SevenNet-0 (machine-learned potential) predicts that WRhNi4 (space group F-43m) has a formation energy of -0.14 eV per atom.